Simulation summary

antipolar o-ZrO₂ (Pbca), lattice-matched to the polar phase's (011) plane under -1% biaxial strain, in its own preferred orientation by energy / r2SCAN+rVV10 / effective coordination number of Zr: 6.8 / mean bond length of Zr: 2.144 Å / effective coordination number of O: 3.4 / mean bond length of O: 2.142 Å
perovskite SrZrO3 with 2 Er for Zr and 1 O vacancy in 8 formula units, lowest arrangement found, stress-free, space group Pm / r2SCAN+rVV10 (remark: not checked against measurements) / effective coordination number of Zr: 6 / largest displacement of Zr from its ideal site: 0.04 Å / mean bond length of Er: 2.143 Å / shortest bond of Er: 2.034 Å / effective coordination number of Er: 4.9 / largest displacement of Er from its ideal site: 0.13 Å